First-principles data

At the r²SCAN+rVV10 level, the etch step (*Ge)3GeH + CF2(g) → (*Ge)2GeH-CF2-*Ge (CF2 inserting into the Ge-Ge back bond) on H-Ge(111) surface with each top Ge atom singly terminated (periodic slab with a lateral area of 1.25 nm²) shows a Ge-C distance at the transition state (a bond that the reaction forms, shorter of two) of 1.99 Å, a Ge-C distance at the transition state (a bond that the reaction forms, longer of two) of 2.42 Å, a scissile Ge–Ge bond length in the transition-state geometry of 2.78 angstrom and a lower bound on the magnitude of the TS imaginary frequency of 231 cm-1.